Calculated properties

Task: estimate the r2SCAN result for In4 Mg3 Y2 (space group Cmce).
Answer: atomic volume 25 Å³/atom

Task: estimate the r2SCAN result for Ga7 Sn1 Sr2 (space group P$\bar{4}$m2).
Answer: atomic volume 22 Å³/atom